Computed values

optB88-vdW predicts that Co$_4$Pt$_2$TiNiAl$_8$ (space group #44) (+3% biaxial (001) strain at constant perpendicular cell length) has a density of states within about 0.4 eV of the Fermi energy of 0.577 states/eV per atom.
r2SCAN gives BaCu$_3$Ga$_4$ (space group #123) a density of states within about 0.2 eV of the Fermi energy of 0.426 states/eV per atom.